According to GGA-PBEsol, a neutral Sn-on-Se antisite in AgCu2SnSe4 [I-42m, #121] (32-atom cell, from the pure elements) has an E_form of 0.83 eV.
According to HSE, a neutral F vacancy in cubic perovskite potassium copper fluoride (40-atom cell, from the pure elements) (remark: doubtful: it includes the strain energy of another functional's geometry) has an E_form of 1.54 eV.